formula & symmetry & system & functional & orientationally averaged effective hole mass (harmonic average) [m_e] & elastic strain energy [meV/atom] & mean biaxial stress (tension positive) [GPa] \\
\hline
CdHfO$_7$Si$_2$ & C2, #5 & -1.6% biaxial strain in the (100) plane & DFT-PBEsol & 1.880 & 4.366 & -3.360 \\